Simulation summary

compound & space group & theory & EFG tensor eigenvalue V$_{zz}$ for Co [×10²¹ V/m²] & η$_Q$(Co) & Co quadrupolar coupling constant C$_Q$ (absolute value) [MHz] & highest pure quadrupole resonance frequency of cobalt [MHz] & EFG tensor eigenvalue V$_{zz}$ for O [×10²¹ V/m²] & η$_Q$(O) \\
\hline
Li6CoO4 & P42/nmc & r2SCAN+U & 3.80 & 0.00 & 38.6 & 8.28 & 2.63 & 0.15 \\